DFT results

tetragonal ScPt₆Cd (P4/mmm); SevenNet-l3i5 (machine-learned potential); elastic modulus C44: 70.40 GPa; Poisson's ratio (Voigt–Reuss–Hill average): 0.360; longitudinal sound velocity vl (polycrystalline): 4.043 km/s; transverse sound velocity vt of the polycrystalline aggregate: 1.889 km/s; Debye temperature from elastic constants: 249.2 K
trigonal CsGaCdCl₆ (P312); PET-OMAD-S (machine-learned potential); elastic modulus C44: 6.50 GPa; Poisson's ratio (Voigt–Reuss–Hill average): 0.336; longitudinal sound velocity vl (polycrystalline): 2.913 km/s; transverse sound velocity vt of the polycrystalline aggregate: 1.448 km/s; Debye temperature from elastic constants: 153.6 K